First-principles data

HISS gives V_Si near the SiO₂/Si₀.₅Ge₀.₅(001) interface (Si₀.₅Ge₀.₅ strain-relaxed) (0.8 Å into the Si0.5Ge0.5 from interface 2, at a site bonded to 1 Ge + 2 O + 1 Si) (remark: one site in one model; the defect moves or rebonds away from this site; the same calculation in HSE06 missed its lab check) a (0/-1) charge transition level above the VBM of Si₀.₅Ge₀.₅ of 0.42 eV and a (-1/-2) charge transition level above the VBM of Si₀.₅Ge₀.₅ of 0.97 eV. DFT-HSE06 gives N on Si's site near the interface of pseudomorphic Si0.5Ge0.5 on Si(001) (3.1 Å from interface 1 on the Si side) (remark: one site in one model; this method missed its lab check) a (0/-1) charge transition level above the VBM of Si₀.₅Ge₀.₅ of 0.37 eV.